DFT results

Experiment gives unstrained ZnTiO3 (R-3) a band gap of 3.1 eV.
Q: What does MS-B86bl give for ilmenite-type ZnTiO3 [R-3] (+1.5% uniaxial strain along [0001])?
A: The calculated band gap is 3.29 eV.

Task: estimate the r2SCAN result for orthorhombic Sn$_2$GePb$_5$ [Cmm2] (+2% biaxial strain in the (001) plane).
Answer: lattice parameter along the a axis 9.603 Å, b 9.695 Å, cell parameter along the c axis 6.569 Å, theoretical density 7.309 g/cm^3, ⟨d$_{NN}$⟩ 2.834 Å and shortest Ge nearest-neighbour distance 2.740 Å

Task: estimate the DSH result for monoclinic TiSe$_2$I$_2$ [C2/m] (on the lattice of ZrSe2I2).
Answer: calculated band gap 2.30 eV

Task: estimate the BEEF-vdW result for monoclinic Ti$_2$Bi$_5$S$_{12}$ [C2/m].
Answer: V/N 25.0 Å³/atom

Task: estimate the AM05 result for tetragonal V$_3$Cu$_2$ [I4/mmm].
Answer: density of electronic states g(E) within roughly 0.2 eV on either side of the Fermi level 0.730 states/eV per atom

Q: What does PBEsol+D3 give for tetragonal LiKSO$_4$ [I$\bar{4}$] (remark: doubtful)?
A: The directional harmonic mean hole mass ⟨1/m$_h$*⟩⁻¹ is 9.033 m0.

Q: What does vdW-DF2 give for trigonal Li$_2$SnN$_2$ [P$\bar{3}$m1]?
A: The V/N is 10.8 Å³/atom.

Q: What does r2SCAN give for tetragonal Al$_3$NAs$_2$ [I$\bar{4}$m2] (+3% biaxial strain in the (001) plane)?
A: The calculated minimum direct energy gap is 1.125 eV.

Q: What does LDA give for Sc3Pd2Cu [P4/mmm]?
A: The V/N is 16.6 Å³/atom.

Task: estimate the PBEsol result for hexagonal NbNi$_2$ [P6/mmm].
Answer: ΔE$_f$ -0.17 eV/atom

Q: What does PBEsol give for Mn4Al3GaGe4 [I4mm]?
A: The magnetic moment is 0.55 μB per atom.

Q: What does MACE-MPA-0 (machine-learned potential) give for LaTiAs2 [R-3m]?
A: The Hill-averaged shear modulus G$_H$ is 45.46 GPa, the Young's modulus (Voigt–Reuss–Hill average) is 115.3 GPa, the elastic tensor component C$_{11}$ is 135.9 GPa, the elastic tensor component C$_{12}$ is 41.74 GPa, the elastic tensor component C$_{13}$ is 65.28 GPa and the elastic tensor component C$_{33}$ is 130.9 GPa.

Q: What does HSEsol give for orthorhombic LaCu$_2$Pt$_3$ [Cmmm]?
A: The density of electronic states g(E) within roughly 0.2 eV on either side of the Fermi level is 0.311 states/eV per atom.

Q: What does B1WC give for tetragonal Al$_4$CN$_2$O [I$\bar{4}$2m]?
A: The calculated minimum direct energy gap is 3.587 eV.

Task: estimate the r2SCAN result for Ti2SnO6 [P-31m].
Answer: directional harmonic mean hole mass ⟨1/m$_h$*⟩⁻¹ 1.366 m0

Q: What does optB88-vdW give for trigonal In$_3$P$_2$As [P$\bar{3}$m1]?
A: The ΔE$_f$ is -0.03 eV/atom.

Task: estimate the HSE06 result for tetragonal BeLi$_2$Cl$_4$ [I$\bar{4}$2m].
Answer: K$_0$ 18 GPa

Q: What does WC give for L12 Pt$_3$Al (-2.4% biaxial strain in the (001) plane)?
A: The density of electronic states g(E) within roughly 0.2 eV on either side of the Fermi level is 0.650 states/eV per atom and the average Fermi velocity is 3.909 10⁵ m/s.

Q: What does HSE06 give for NaZn2AlTe4 [I-42m]?
A: The elastic tensor component C$_{13}$ is 32.18 GPa, the elastic tensor component C$_{33}$ is 48.17 GPa, the elastic tensor component C$_{44}$ is 18.09 GPa, the ν$_H$ is 0.338, the longitudinal wave velocity of the polycrystalline aggregate is 3.527 km s⁻¹ and the polycrystalline transverse sound velocity is 1.747 km s⁻¹.

Task: estimate the HSE06+D3(BJ) result for LiSeO3F [C2/m] (on the lattice of LiSO3F).
Answer: calculated band gap 6.13 eV

Q: What does r2SCAN+rVV10 give for Mo2SSeTe2 [Pm] (on the lattice of Ti2SSeTe2)?
A: The lowest q = 0 optical phonon frequency ν$_{opt}$ (minus sign if imaginary) is 97.01 cm^-1.

Task: estimate the MS2 result for orthorhombic CaPbHf$_2$O$_6$ [Imm2].
Answer: directional harmonic mean hole mass ⟨1/m$_h$*⟩⁻¹ 1.676 m0

Q: What does HSE06 give for Zr3Al3Si2C4 [P-3m1] (on the lattice of Ti3Al3Si2C4)?
A: The calculated band gap is 0.00 eV.

Task: estimate the PBEsol result for monoclinic Ti$_2$TaMo$_3$ [P2/m].
Answer: electron-phonon resistivity at 300 K 22.4 μΩ cm